{"compound": "CF3CO adsorbed on the Ir(111) surface precovered with 2.9 × 10^14 I atoms/cm²", "system": "simulation cell of 1.03 nm² in the surface plane", "method": "rev-vdW-DF2", "closest O(ads)–Ir(surf) contact [angstrom]": 2.07, "closest C(ads)–Ir(surf) contact [angstrom]": 2.12, "O–C bond distance in the adsorbate [angstrom]": 1.33, "C-C bond length of the adsorbed species [angstrom]": 1.54, "C–F bond distance in the adsorbate [angstrom]": 1.36}